Computed values

GaAl3P4 [P-43m], K on Ga's site, an ordered alloy by r2SCAN -> distance from the K atom to its nearest neighbour, P (charge -2) 2.80 Å, displacement of the K atom from the lattice site (charge -2) 0.39 Å